When Y4Zr2Sn3N3 in C2/c is calculated with r2SCAN, the Sn 5p electron count per atom (filled states) is 2.8, the occupied Sn 5p band centre relative to EF is -2.70 eV, the N 2p electron count per atom (filled states) is 4.1 and the occupied N 2p band centre relative to EF is -4.39 eV.
We ran r2SCAN+U on Ca3Cu2O4Cl2 in I4/mmm and found that its Cu–O nearest-neighbor distance is 1.93 Å, its Ca–O nearest-neighbor distance is 2.46 Å and its Cu–Cl nearest-neighbor distance is 2.76 Å.